Calculations on rhombohedral As2Te2Se (R-3m) with r²SCAN+rVV10 yield a total magnetic moment per atom of 0.0 μB/atom.